DFT results

Formula  Space group  Case  Theory  Result
InGa4P2Bi3  R3m, No. 160  -  HSE06  average DOS within approximately ±0.2 eV of the Fermi level 0.041 states/eV per atom
RuSn2  I4/mcm  +2% biaxial strain in the (110) plane  r2SCAN  average DOS within approximately ±0.2 eV of the Fermi level 0.590 states/eV per atom; total energy per atom referenced to zero strain 11.08 meV per atom; mean in-plane stress σ_∥ (positive = tensile) 4.261 GPa